First-principles data

formula  case  method  remark  ICOHP(F-H), mean for added F bonded to 1 H [eV]  mean BO(F–H) by ICOBI, added F bonded to 1 H
initially bare α-MoO3(010), after adsorbing 1.5 HF per nm²  1.29 nm² cell  r2SCAN+rVV10  from a provisional projection; the slab may be too thin  -9.16  0.64